crystal, symmetry, system, functional, remark, mean density of states in a window of roughly ±0.2 eV centred on E_F [states/eV per atom]
MgLaRhSi2, I-4m2, "(100) surface, 10.3 Å film", HSE06 hybrid DFT, -, 0.454
Ti3ZrN4(100), I4/mmm, 10.8 Å thick, DFT-LDA, -, 0.415
WNb, Amm2, -, r2SCAN meta-GGA, doubtful, 0.725
Al3Zn4(0001), P63/m, 9.2 Å thick, DFT (PBEsol), -, 0.354